Computed values

## PdNi₂Ga [P4/mmm]
AM05+SOC results
average DOS within approximately ±0.2 eV of the Fermi level: 0.969 states/eV per atom
highest spin moment of any atom: 0.328 μ_B
largest orbital moment magnitude on any atom: 0.024 μ_B

## VW [Fd3̄m], +0.75% biaxial strain in the (111) plane
r2SCAN+SOC results
average DOS within approximately ±0.2 eV of the Fermi level: 0.923 states/eV per atom
mean magnitude of the group velocity on the Fermi surface: 4.901 10⁵ m/s
strain energy E_s: 1.455 meV/atom
avg. in-plane stress (+ = tension): 2.139 GPa

## MgAg₅ [F4̄3m]
PBEsol+SOC results
average DOS within approximately ±0.2 eV of the Fermi level: 0.359 states/eV per atom

## ordered Cu₃Sn₀.₅Ge₀.₅ [P6̄m2]
r2SCAN meta-GGA results
average DOS within approximately ±0.2 eV of the Fermi level: 0.260 states/eV per atom

## TiIr2 [Cmmm]
r2SCAN meta-GGA results
average DOS within approximately ±0.2 eV of the Fermi level: 0.571 states/eV per atom

## WMoRhPt [Pmmm]
DFT-LDA results
average DOS within approximately ±0.2 eV of the Fermi level: 0.686 states/eV per atom
mean magnitude of the group velocity on the Fermi surface: 4.658 10⁵ m/s

## LaNi₂In [R3̄m]
MS-PBEl results
average DOS within approximately ±0.2 eV of the Fermi level: 0.731 states/eV per atom
mean magnitude of the group velocity on the Fermi surface: 4.004 10⁵ m/s

## Ti₆PdIn [Pm3̄]
rVV10 results
average DOS within approximately ±0.2 eV of the Fermi level: 1.397 states/eV per atom

## TiAl3-type Pd₃In, +2% biaxial strain in the (110) plane, other dimensions held
r2SCAN+SOC results
average DOS within approximately ±0.2 eV of the Fermi level: 0.397 states/eV per atom
mean magnitude of the group velocity on the Fermi surface: 6.673 10⁵ m/s
strain energy E_s: 13.21 meV/atom
avg. in-plane stress (+ = tension): 6.266 GPa

## BaMg4Ge2Si [P4/mmm]
DFT (PBEsol) results
average DOS within approximately ±0.2 eV of the Fermi level: 0.202 states/eV per atom
G_H: 40.45 GPa
Young's modulus E in the Hill approximation: 96.18 GPa
second-order elastic constant C11: 104.6 GPa
second-order elastic constant C12: 23.98 GPa
second-order elastic constant C13: 28.24 GPa

## rock-salt NbC [Fm-3m], +2.25% uniaxial strain along [111]
DFT (PBEsol) results
average DOS within approximately ±0.2 eV of the Fermi level: 0.365 states/eV per atom
mean magnitude of the group velocity on the Fermi surface: 8.020 10⁵ m/s
strain energy E_s: 7.229 meV/atom
tension-positive uniaxial stress: 9.718 GPa

## Rh2Ru [Immm]
DFT-LDA results
average DOS within approximately ±0.2 eV of the Fermi level: 0.971 states/eV per atom
mean magnitude of the group velocity on the Fermi surface: 4.766 10⁵ m/s

## V₆N [P3̄1m], on the lattice of Mn6N
HSE06 hybrid DFT results
average DOS within approximately ±0.2 eV of the Fermi level: 0.851 states/eV per atom

## CuNi2Co3 [P4/mmm]
HSE06 hybrid DFT results
average DOS within approximately ±0.2 eV of the Fermi level: 0.426 states/eV per atom
electron spin polarization in an energy window around E_F: -53.06 %
highest spin moment of any atom: 2.195 μ_B

## HfTaNbRu₃ [P4mm]
OFR2 results
average DOS within approximately ±0.2 eV of the Fermi level: 0.835 states/eV per atom

## ordered Ga₁.₅Al₀.₅NP [P3m1], on the lattice of Ga3AlN2As2
optB88-vdW results
average DOS within approximately ±0.2 eV of the Fermi level: 0.094 states/eV per atom

## RuPtGaAl [F4̄3m]
r2SCAN meta-GGA results
average DOS within approximately ±0.2 eV of the Fermi level: 0.331 states/eV per atom
mean magnitude of the group velocity on the Fermi surface: 4.469 10⁵ m/s
Drude ħω_p (rms average over x, y and z): 4.581 eV
direction-averaged ρλ: 17.85 10⁻¹⁶ Ω m²

## HgLaScCd [F4̄3m]
TASK results
average DOS within approximately ±0.2 eV of the Fermi level: 0.827 states/eV per atom
mean magnitude of the group velocity on the Fermi surface: 3.647 10⁵ m/s

## PtAuAgZn [P4mm]
rSCAN results
average DOS within approximately ±0.2 eV of the Fermi level: 0.254 states/eV per atom
mean magnitude of the group velocity on the Fermi surface: 10.59 10⁵ m/s

## TaPd₂ [Cmcm], +1.6% biaxial strain in the (001) plane
r2SCAN meta-GGA results
average DOS within approximately ±0.2 eV of the Fermi level: 0.489 states/eV per atom

## PdAu2Sn4 [R-3m], +2% uniaxial strain along [0001]
DFT (PBEsol) results
average DOS within approximately ±0.2 eV of the Fermi level: 0.417 states/eV per atom
strain energy E_s: 1.709 meV/atom
tension-positive uniaxial stress: 1.250 GPa

## Ga4NAs3 [Amm2]
DFT (PBEsol) results
average DOS within approximately ±0.2 eV of the Fermi level: 0.144 states/eV per atom

## Ca₂Pt₂Ga [Immm]
HSE06 hybrid DFT results
average DOS within approximately ±0.2 eV of the Fermi level: 0.329 states/eV per atom
G_H: 38.38 GPa
Young's modulus E in the Hill approximation: 99.71 GPa
Poisson's ratio (Hill): 0.299
longitudinal wave velocity of the polycrystalline aggregate: 3.994 km/s
polycrystalline shear wave velocity: 2.138 km/s

## CoNi₇ [Fm3̄m]
DFT (PBEsol) results
average DOS within approximately ±0.2 eV of the Fermi level: 1.543 states/eV per atom
electron spin polarization in an energy window around E_F: -80.43 %
G_H: 111.7 GPa
Young's modulus E in the Hill approximation: 289.1 GPa
second-order elastic constant C11: 324.8 GPa
second-order elastic constant C12: 187.9 GPa